Calculated properties

We ran AM05 on lithium thiogallate (No. 38) (remark: doubtful: it includes the strain energy of another functional's geometry) and found that its E − E(I-42d ordering) is 132.7 meV atom⁻¹.
We ran rev-vdW-DF2 on CdGeP2 (Amm2) (remark: doubtful: it includes the strain energy of another functional's geometry) and found that its E − E(I-42d ordering) is 110.5 meV atom⁻¹.
We ran r²SCAN on magnesium germanium phosphide (No. 115) and found that its E − E(I-42d ordering) is 68.18 meV atom⁻¹.
When copper aluminum ditelluride (No. 31) is calculated with HSE06, the E − E(I-42d ordering) is 71.63 meV atom⁻¹.
When ordered MgS0.5Te0.5 (No. 115) is calculated with LAK (remark: doubtful: it includes the strain energy of another functional's geometry), the E − E(I-42d ordering) is 27.92 meV atom⁻¹.